At the LDA level, In4TeSe2S (space group Pm) (remark: doubtful: it includes the strain energy of another functional's geometry) shows an excess enthalpy over a mechanical mixture of Pm In4Se3S and Pm In4Te3S of 8.921 meV per atom.
At the PBEsol level, Ag3NbO4 (space group C2/c) shows a volume of 14.9 A^3/atom.
According to SevenNet-0 (machine-learned potential), rutile-type ZrO2 (space group P42/mnm) has a heat of formation of -3.33 eV/atom. Experiment gives ZrO2 (monoclinic, P21/c) a formation enthalpy of -261.5 kcal/mol (298 K).
According to rVV10, NbWTe4 (space group Cm) has a volume of 27.2 A^3/atom.
According to vdW-DF-cx, Ga_Sn in SnSiO4 (space group P2_1) (site fraction 1/4) has a net spin magnetization integrated over the cell of 1 μ_B and a largest on-site spin moment of 0.468 μ_B.
According to PBEsol, TaNbCN (space group R3m) has a volume of 10.8 A^3/atom.
At the LDA level, GeSb2SeTe3 (space group R3m) (remark: without LO-TO splitting) shows a maximum zone-center phonon frequency (no LO-TO splitting) of 188 1/cm.
According to PBEsol, the (110) surface of TaTiC2 (space group P4/mmm) (8.8 Å film) has a density of electronic states g(E) within roughly 0.2 eV on either side of the Fermi level of 0.226 states/eV per atom.
At the PBE+D3(BJ) level, a neutral Sn vacancy (site 2 of 2) in SnC (space group P63mc) (32-atom cell, Sn-rich) (remark: doubtful: the cell isn't fully relaxed) shows a defect formation enthalpy ΔHf of 6.24 eV.
At the PBE0 level, YLaSi2O7 (space group C2) shows a calculated Eg of 7.36 eV.
According to PBE, TiAlGa2O6 (space group R3) (remark: doubtful) has a density of electronic states g(E) within roughly 0.4 eV on either side of the Fermi level of 0.331 states/eV per atom and a spin polarisation in the vicinity of the Fermi level of 95.38 %.
According to PBE, Fe_Ru in RuVF6Cl2 (space group Fm-3m) (site fraction 1/4) (remark: doubtful: the cells may be in different spin or electronic states, so their differences needn't come from the stated change) has a density of electronic states g(E) within roughly 0.4 eV on either side of the Fermi level of 1.072 states/eV per atom and a net spin magnetization integrated over the cell of 10.37 μ_B.